Simulation summary

Within r2SCAN+rVV10 shifted to the HSE06 gap, BaZnTiSe<sub>4</sub> in P4/nbm is found to have an onset of direct absorption at 1 per μm of 3.15 eV, a computed onset above band gap of 0.52 eV, an onset of direct absorption at 10 per μm of 3.31 eV, a direct absorption at 589 nm of 0.00 per μm and an efficiency of an ideal solar cell 0.5 μm thick by direct absorption of 2.7 %.
KNaAs2O6 in C2/c was studied in r2SCAN shifted to the HSE06 gap, where its onset of direct absorption at 1 per μm equals 5.41 eV, its computed onset above band gap equals 0.44 eV, its onset of direct absorption at 10 per μm equals 6.15 eV, its direct absorption at 589 nm equals 0.00 per μm and its efficiency of an ideal solar cell 0.5 μm thick by direct absorption equals 0.0 %.
LiSr<sub>2</sub>ReN<sub>4</sub> in P2<sub>1</sub>/m was studied in r2SCAN shifted to the HSE06 gap, where its onset of direct absorption at 1 per μm equals 3.27 eV, its computed onset above band gap equals 0.41 eV, its onset of direct absorption at 10 per μm equals 3.97 eV, its direct absorption at 589 nm equals 0.00 per μm and its efficiency of an ideal solar cell 0.5 μm thick by direct absorption equals 2.4 %.
CsPb<sub>2</sub>IF<sub>4</sub> in P4/mmm was studied in r2SCAN shifted to the HSE06 gap, where its onset of direct absorption at 1 per μm equals 3.56 eV, its computed onset above band gap equals 0.40 eV, its onset of direct absorption at 10 per μm equals 4.58 eV, its direct absorption at 589 nm equals 0.00 per μm and its efficiency of an ideal solar cell 0.5 μm thick by direct absorption equals 0.9 %.
Within r2SCAN shifted to the HSE06 gap, Rb<sub>3</sub>AcV<sub>2</sub>O<sub>8</sub> in P-3m1 is found to have an onset of direct absorption at 1 per μm of 5.20 eV, a computed onset above band gap of 0.00 eV, an onset of direct absorption at 10 per μm of 5.44 eV, a direct absorption at 589 nm of 0.00 per μm and an efficiency of an ideal solar cell 0.5 μm thick by direct absorption of 0.0 %.
AgHI2 in Pccm was studied in r2SCAN+rVV10 shifted to the HSE06 gap, where its onset of direct absorption at 1 per μm equals 3.70 eV, its computed onset above band gap equals 0.07 eV, its onset of direct absorption at 10 per μm equals 4.45 eV, its direct absorption at 589 nm equals 0.00 per μm and its efficiency of an ideal solar cell 0.5 μm thick by direct absorption equals 0.6 %.
Within r2SCAN+rVV10 shifted to the HSE06 gap, CsCaInS<sub>3</sub> in Cmcm is found to have an onset of direct absorption at 1 per μm of 3.16 eV, a computed onset above band gap of 0.09 eV, an onset of direct absorption at 10 per μm of 4.62 eV, a direct absorption at 589 nm of 0.00 per μm and an efficiency of an ideal solar cell 0.5 μm thick by direct absorption of 3.1 %.
RaMnO<sub>3</sub> in P6<sub>3</sub>/mmc was studied in r2SCAN+U shifted to the HSE06 gap, where its onset of direct absorption at 1 per μm equals 4.22 eV, its computed onset above band gap equals 0.27 eV, its onset of direct absorption at 10 per μm equals 4.48 eV, its direct absorption at 589 nm equals 0.00 per μm and its efficiency of an ideal solar cell 0.5 μm thick by direct absorption equals 0.0 %.
AcNpO4(OH)2 in P-1 was studied in r2SCAN shifted to the HSE06 gap + spin-orbit coupling, where its onset of direct absorption at 1 per μm equals 3.07 eV, its computed onset above band gap equals 0.11 eV, its onset of direct absorption at 10 per μm equals 4.37 eV, its direct absorption at 589 nm equals 0.00 per μm and its efficiency of an ideal solar cell 0.5 μm thick by direct absorption equals 3.4 %.
Within r2SCAN shifted to the HSE06 gap, Na<sub>2</sub>ScInSi<sub>4</sub>O<sub>12</sub> in C2 is found to have an onset of direct absorption at 1 per μm of 6.57 eV, a computed onset above band gap of 0.25 eV, an onset of direct absorption at 10 per μm of 7.22 eV, a direct absorption at 589 nm of 0.00 per μm and an efficiency of an ideal solar cell 0.5 μm thick by direct absorption of 0.0 %.
C10H22CoN4O16P4 in P-1 was studied in r2SCAN+U+rVV10 shifted to the HSE06 gap, where its onset of direct absorption at 1 per μm equals 5.83 eV, its computed onset above band gap equals 0.75 eV, its onset of direct absorption at 10 per μm equals 5.91 eV, its direct absorption at 589 nm equals 0.00 per μm and its efficiency of an ideal solar cell 0.5 μm thick by direct absorption equals 0.0 %.
Within r2SCAN shifted to the HSE06 gap, BaBe<sub>2</sub>Ge<sub>2</sub>O<sub>7</sub> in Pmn2<sub>1</sub> is found to have an onset of direct absorption at 1 per μm of 6.32 eV, a computed onset above band gap of 0.24 eV, an onset of direct absorption at 10 per μm of 6.84 eV, a direct absorption at 589 nm of 0.00 per μm and an efficiency of an ideal solar cell 0.5 μm thick by direct absorption of 0.0 %.
Within r2SCAN shifted to the HSE06 gap, cesium metaphosphate (CsPO<sub>3</sub>) in Pnma is found to have an onset of direct absorption at 1 per μm of 7.82 eV, a computed onset above band gap of 1.18 eV, an onset of direct absorption at 10 per μm of 8.56 eV, a direct absorption at 589 nm of 0.00 per μm and an efficiency of an ideal solar cell 0.5 μm thick by direct absorption of 0.0 %.
Ca<sub>2</sub>CuO<sub>2</sub>I in R-3m was studied in r2SCAN shifted to the HSE06 gap, where its onset of direct absorption at 1 per μm equals 3.88 eV, its computed onset above band gap equals 0.33 eV, its onset of direct absorption at 10 per μm equals 4.07 eV, its direct absorption at 589 nm equals 0.00 per μm and its efficiency of an ideal solar cell 0.5 μm thick by direct absorption equals 0.1 %.
Within r2SCAN+U shifted to the HSE06 gap, KCrF4 in Cmcm is found to have an onset of direct absorption at 1 per μm of 6.84 eV, a computed onset above band gap of 1.86 eV, an onset of direct absorption at 10 per μm of 6.89 eV, a direct absorption at 589 nm of 0.00 per μm and an efficiency of an ideal solar cell 0.5 μm thick by direct absorption of 0.0 %.
CsCdHfF<sub>7</sub> in Cmcm was studied in r2SCAN shifted to the HSE06 gap, where its onset of direct absorption at 1 per μm equals 8.06 eV, its computed onset above band gap equals 0.67 eV, its onset of direct absorption at 10 per μm equals 8.67 eV, its direct absorption at 589 nm equals 0.00 per μm and its efficiency of an ideal solar cell 0.5 μm thick by direct absorption equals 0.0 %.
Ba<sub>2</sub>MnSi<sub>2</sub>O<sub>7</sub>Cl in P4bm was studied in r2SCAN+U shifted to the HSE06 gap, where its onset of direct absorption at 1 per μm equals 4.37 eV, its computed onset above band gap equals 0.26 eV, its onset of direct absorption at 10 per μm equals 5.17 eV, its direct absorption at 589 nm equals 0.00 per μm and its efficiency of an ideal solar cell 0.5 μm thick by direct absorption equals 0.0 %.
Within r2SCAN shifted to the HSE06 gap, RbAcSiO<sub>4</sub> in P2<sub>1</sub>/m is found to have an onset of direct absorption at 1 per μm of 6.27 eV, a computed onset above band gap of 0.51 eV, an onset of direct absorption at 10 per μm of 7.23 eV, a direct absorption at 589 nm of 0.00 per μm and an efficiency of an ideal solar cell 0.5 μm thick by direct absorption of 0.0 %.
SnSi(PO4)2 in C2/m was studied in r2SCAN shifted to the HSE06 gap, where its onset of direct absorption at 1 per μm equals 5.66 eV, its computed onset above band gap equals 0.10 eV, its onset of direct absorption at 10 per μm equals 5.77 eV, its direct absorption at 589 nm equals 0.00 per μm and its efficiency of an ideal solar cell 0.5 μm thick by direct absorption equals 0.0 %.
Within r2SCAN+rVV10 shifted to the HSE06 gap, CsRbAgCl<sub>3</sub> in P2<sub>1</sub>/m is found to have an onset of direct absorption at 1 per μm of 4.29 eV, a computed onset above band gap of 0.03 eV, an onset of direct absorption at 10 per μm of 6.30 eV, a direct absorption at 589 nm of 0.00 per μm and an efficiency of an ideal solar cell 0.5 μm thick by direct absorption of 0.0 %.
RaGd<sub>2</sub>PtO<sub>5</sub> in P4/mbm was studied in r2SCAN shifted to the HSE06 gap, where its onset of direct absorption at 1 per μm equals 4.14 eV, its computed onset above band gap equals 0.09 eV, its onset of direct absorption at 10 per μm equals 4.50 eV, its direct absorption at 589 nm equals 0.00 per μm and its efficiency of an ideal solar cell 0.5 μm thick by direct absorption equals 0.0 %.
Within r2SCAN shifted to the HSE06 gap, Ba<sub>2</sub>LaCu<sub>2</sub>TaO<sub>8</sub> in P4/mmm is found to have an onset of direct absorption at 1 per μm of 3.08 eV, a computed onset above band gap of 0.43 eV, an onset of direct absorption at 10 per μm of 3.38 eV, a direct absorption at 589 nm of 0.00 per μm and an efficiency of an ideal solar cell 0.5 μm thick by direct absorption of 3.1 %.
Within r2SCAN+rVV10 shifted to the HSE06 gap, C<sub>5</sub>H<sub>6</sub>Br<sub>2</sub>N<sub>2</sub> in Cmce is found to have an onset of direct absorption at 1 per μm of 3.93 eV, a computed onset above band gap of 0.10 eV, an onset of direct absorption at 10 per μm of 4.16 eV, a direct absorption at 589 nm of 0.00 per μm and an efficiency of an ideal solar cell 0.5 μm thick by direct absorption of 0.1 %.
C<sub>6</sub>H<sub>11</sub>Cl<sub>3</sub>O<sub>2</sub> in P2<sub>1</sub> was studied in r2SCAN+rVV10 shifted to the HSE06 gap, where its onset of direct absorption at 1 per μm equals 7.17 eV, its computed onset above band gap equals 0.01 eV, its onset of direct absorption at 10 per μm equals 7.59 eV, its direct absorption at 589 nm equals 0.00 per μm and its efficiency of an ideal solar cell 0.5 μm thick by direct absorption equals 0.0 %.